DFT results

Q: What does DD-r2SCAN give for a carbon monovacancy complexed with a silicon-on-carbon antisite defect (VC–SiC) in 4H-SiC (on the quasi-cubic site of C and the quasi-cubic site of C, net spin 1 μB at charge -1 and 0 μB at charge -2) (remark: the same atoms are lower as another defect; it has rearranged away from the named sites; such values missed their lab check)?
A: The Franck–Condon shift dFC in charge state -1, from the geometry of charge state -2 is 0.52 eV and the Franck–Condon shift dFC in charge state -2, from the geometry of charge state -1 is 0.85 eV.